DFT results

* Y4Ru2Ag (R-3m), (10-11) slab, d_slab = 8.2 Å: GGA-PBEsol workfunction 2.63 eV
* WRuCu2Al6 (Amm2), (010) slab, d_slab = 4.3 Å: GGA-PBEsol workfunction 4.30 eV
* ZrAg2In (P4mm), (110) slab, d_slab = 6.8 Å: GGA-PBEsol workfunction 4.19 eV
* Ca4Mg (I4/m), (001) surface, 10.0 Å film: LDA workfunction 2.90 eV
* PdAuNiSn2 (P3m1), (11-20) surface, 8.7 Å film: r²SCAN workfunction 4.61 eV
* V2Se3 (Cm), (010) slab, d_slab = 20.6 Å: BEEF-vdW workfunction 4.99 eV
* YHf4Ru5 (P4/mmm), (101) slab, d_slab = 12.7 Å: HISS (remark: doubtful) workfunction 3.40 eV
* La3PAs2 (Immm), (001) surface, 19.3 Å film: LDA workfunction 3.69 eV